{"compound": "AlF3(s)", "space_group": "R-3c", "system": "etch reaction AlF3(s) + 2 pyridine(g) → AlF3(py)2(g) (py = pyridine)", "method": "ωB97M-V//r²SCAN+rVV10", "remark": "only r2SCAN+rVV10 has a lab check's verdict", "ΔE_rxn per atom removed (overall reaction) [eV]": 0.48}
{"compound": "GaAs", "space_group": "F-43m", "system": "As on Ga's site at the As core of the 30° Shockley partial, Burgers vector 1/6⟨112⟩, line along ⟨110⟩, glide plane (111), core structure: glide set, with its core atoms paired along the line, one defect per 16.0 Å of line", "method": "HSE06 on r²SCAN geometries", "remark": "the same calculation in r2SCAN missed its lab check in Si", "defect–dislocation binding energy at E_F = E_V + 0.12 eV, positive for attraction [eV]": 0.02, "defect–dislocation binding energy at E_F = E_V + 0.93 eV, positive for attraction [eV]": 1.23}
{"compound": "Al2SiO5 glass", "system": "one Ar atom, at one cell's bottleneck, in a ring of 3 Al, 3 Si and 6 O atoms, centred 1.62 Å from the nearest atom of the undisturbed glass, closest contact Ar to O 2.43 Å", "method": "PBE0-D3(BJ) on r²SCAN+rVV10 geometries", "remark": "not checked against measurements; a learned potential made the glass; bonds of the glass change", "overall permeation barrier along the optimal minimum-energy path (MEP) through the glass, referenced to the isolated gas species [eV]": 2.89, "activation energy for diffusion, from the most stable site to the top of the easiest path through the glass [eV]": 3.06}
{"compound": "gas-phase dissociative electron attachment e⁻ + InMe(OMe) → InMe⁻ + OCH3", "method": "B2GP-PLYP-D3(BJ)//ωB97X-D3(BJ)", "remark": "not checked against measurements", "thermochemical onset at 0 K [eV]": 1.74}
{"compound": "fcc Ir Σ9 (221)[1-10] symmetrical tilt grain boundary with Cl impurity", "system": "substituting for Ir 3.7 Å from the boundary plane, one solute atom per 0.89 nm²", "method": "r2SCAN meta-GGA", "remark": "this method missed its lab check", "dopant or impurity segregation energy, bulk Ir substitutional site as zero (negative if trapped) [eV]": -0.25}
{"compound": "AlH(acac) on Co(0001)", "system": "acac: acetylacetonate", "method": "r²SCAN+rVV10//rev-vdW-DF2", "remark": "the same calculation in rev-vdW-DF2 missed its lab check", "formation energy w.r.t. Al(s) + CH4(g) + H2O(g) + H2(g) [eV]": 2.47}
{"compound": "silicon carbide (SiC)", "space_group": "P63mc, No. 186", "system": "4H polytype, in compression along [10-10], other stresses relaxed", "method": "r2SCAN meta-GGA", "E_strain at 19% compressive strain [meV per atom]": 608.0, "E_strain at 20% compressive strain [meV per atom]": 660.0}
{"compound": "excess Ge atom in non-crystalline SiO2", "system": "charge +2, Fermi level at mid-gap, mean over cells' lowest sites", "method": "r2SCAN meta-GGA", "remark": "not checked against measurements; a learned potential made the glass", "formation energy with μ_Ge = E(bulk Ge) [eV]": 3.87, "dissolution energy with respect to a free Ge atom [eV]": -0.01}
{"compound": "c-boron phosphide", "system": "C_B, with the pure elements as reservoirs", "method": "r²SCAN with HSE06 band edges", "remark": "not checked against measurements", "defect formation energy at mid-gap [eV]": 2.27, "lowest-formation-energy charge state at midgap [e]": 1}
{"compound": "C", "space_group": "Fd-3m", "system": "Ag on C's site", "method": "HSE06 hybrid DFT", "d_min(Ag–C), q = -1 [angstrom]": 1.87, "Ag dopant offset from the lattice site at q = -1 [angstrom]": 0.08, "d_min(Ag–C), q = -2 [angstrom]": 1.89, "Ag dopant offset from the lattice site at q = -2 [angstrom]": 0.05}
{"compound": "CCHC* → CHC* + C* on Ni(111)", "method": "harmonic transition-state theory on RPBE//rev-vdW-DF2", "base-10 logarithm of the forward reaction rate constant in s⁻¹ at 200 °C": -0.3, "base-10 logarithm of the forward reaction rate constant in s⁻¹ at 300 °C": 2.1, "base-10 logarithm of the forward reaction rate constant in s⁻¹ at 400 °C": 3.8, "log10(k_rev/s⁻¹) at 300 °C, per site at unit coverages": 4.4}
{"compound": "gaseous InCl2(Me-amd)", "system": "Me-amd: N,N'-dimethylacetamidinato", "method": "PBE0-D3(BJ)", "molecular dipole [D]": 6.56, "E(HOMO) [eV]": -6.76, "calculated HOMO–LUMO gap [eV]": 5.57, "vibrational zero-point energy [kJ/mol]": 350.5, "S°_298 [J/(mol K)]": 494, "strongest infrared absorption peak, harmonic wavenumber [cm-1]": 1595}